First-principles data

tetragonal BaCrS2 (space group P4/nmm, no. 129), Cu substitutional on Cr, 1/8 substitution
functional: PBEsol+DMFT
largest lasting moment of a d shell in the paramagnet: 3.772 μB
largest instantaneous moment of a d shell: 3.900 μB